DFT results

With r2SCAN, we obtain for C1 Fe2 Si1 Y1 (Cmcm) a field gradient Vzz (Y) of 4.70 ×10²¹ V/m², a field gradient's asymmetry (Y) of 0.31, a field gradient Vzz (Fe) of 3.36 ×10²¹ V/m², a field gradient's asymmetry (Fe) of 0.94, a field gradient Vzz (Si) of 2.07 ×10²¹ V/m² and a field gradient's asymmetry (Si) of 0.59.

With r2SCAN, we obtain for Hf1 Mo4 (C2/m) a field gradient Vzz (Hf) of 8.91 ×10²¹ V/m², a field gradient's asymmetry (Hf) of 0.01, a quadrupole coupling size (Hf) of 726 MHz and a highest NQR line (Hf) of 156 MHz.

Calculations on Cs2NaLuBi2 (Ibam) with r²SCAN+rVV10 yield a field gradient Vzz (Cs) of -0.84 ×10²¹ V/m², a field gradient's asymmetry (Cs) of 0.39, a quadrupole coupling size (Cs) of 0.069 MHz, a highest NQR line (Cs) of 0.015 MHz, a field gradient Vzz (Na) of -0.69 ×10²¹ V/m² and a field gradient's asymmetry (Na) of 0.95.

Calculations on Li7VN4 (P42/nmc) with r2SCAN yield a field gradient Vzz (V) of 1.60 ×10²¹ V/m², a field gradient's asymmetry (V) of 0.00, a quadrupole coupling size (V) of 2.02 MHz, a highest NQR line (V) of 0.432 MHz, a field gradient Vzz (N) of 1.08 ×10²¹ V/m² and a field gradient's asymmetry (N) of 0.57.

Calculations on SrAgSnTe3 (P21/m) with r²SCAN+rVV10 yield a field gradient Vzz (Sn) of -5.98 ×10²¹ V/m² and a field gradient's asymmetry (Sn) of 0.19.

Calculations on In3 Pt1 Sn2 Y3 (P6̄2m) with r2SCAN yield a field gradient Vzz (Y) of 0.95 ×10²¹ V/m², a field gradient's asymmetry (Y) of 0.81, a field gradient Vzz (In) of -10.8 ×10²¹ V/m², a field gradient's asymmetry (In) of 0.16, a quadrupole coupling size (In) of 201 MHz and a highest NQR line (In) of 33.4 MHz.

Calculations on Au1 Cu3 Ge1 (Cmcm) with r2SCAN yield a field gradient Vzz (Ge) of -7.50 ×10²¹ V/m², a field gradient's asymmetry (Ge) of 0.92, a quadrupole coupling size (Ge) of 35.5 MHz and a highest NQR line (Ge) of 5.49 MHz.

With r²SCAN+rVV10, we obtain for Bi2 Co1 La5 (Pbam) a field gradient Vzz (Co) of 15.3 ×10²¹ V/m², a field gradient's asymmetry (Co) of 0.25, a quadrupole coupling size (Co) of 155 MHz, a highest NQR line (Co) of 33.1 MHz, a field gradient Vzz (Bi) of 9.31 ×10²¹ V/m² and a field gradient's asymmetry (Bi) of 0.65.

Calculations on Ga3 Y2 Zn1 (Fmmm) with r2SCAN yield a field gradient Vzz (Zn) of 5.50 ×10²¹ V/m², a field gradient's asymmetry (Zn) of 0.03, a quadrupole coupling size (Zn) of 16.2 MHz and a highest NQR line (Zn) of 4.86 MHz.

With r2SCAN, we obtain for Au4 In3 Sb1 (Pmm2) a field gradient Vzz (Sb) of -5.27 ×10²¹ V/m², a field gradient's asymmetry (Sb) of 0.69, a quadrupole coupling size (Sb) of 69.2 MHz and a highest NQR line (Sb) of 19.3 MHz.

Calculations on Mg1 O13 Te6 (R3̄) with r2SCAN yield a field gradient Vzz (Mg) of 0.136 ×10²¹ V/m², a field gradient's asymmetry (Mg) of 0.00, a quadrupole coupling size (Mg) of 0.654 MHz and a highest NQR line (Mg) of 0.196 MHz.

With r2SCAN, we obtain for C3 Ge3 Nb4 W2 (C2/c) a field gradient Vzz (W) of -4.29 ×10²¹ V/m² and a field gradient's asymmetry (W) of 0.33.

With r2SCAN, we obtain for Ho3CrB7 (Cmcm) a field gradient Vzz (Cr) of 1.60 ×10²¹ V/m², a field gradient's asymmetry (Cr) of 0.20, a quadrupole coupling size (Cr) of 5.82 MHz and a highest NQR line (Cr) of 2.93 MHz.

With r²SCAN+rVV10, we obtain for C8H14B2F8N2 (P21/c) a field gradient Vzz (B) of 0.092 ×10²¹ V/m², a field gradient's asymmetry (B) of 0.97, a quadrupole coupling size (B) of 0.090 MHz, a highest NQR line (B) of 0.052 MHz, a field gradient Vzz (N) of -0.80 ×10²¹ V/m² and a field gradient's asymmetry (N) of 0.18.

Calculations on Cu1 Si2 Zr1 (I4/mmm) with r2SCAN yield a field gradient Vzz (Zr) of 3.60 ×10²¹ V/m², a field gradient's asymmetry (Zr) of 0.00, a quadrupole coupling size (Zr) of 15.3 MHz, a highest NQR line (Zr) of 4.59 MHz, a field gradient Vzz (Cu) of 1.54 ×10²¹ V/m² and a field gradient's asymmetry (Cu) of 0.00.

Calculations on La1 Ni1 Sn2 (Cmcm) with r2SCAN yield a field gradient Vzz (La) of 3.99 ×10²¹ V/m², a field gradient's asymmetry (La) of 0.78, a quadrupole coupling size (La) of 19.9 MHz, a highest NQR line (La) of 3.98 MHz, a field gradient Vzz (Ni) of -1.06 ×10²¹ V/m² and a field gradient's asymmetry (Ni) of 0.03.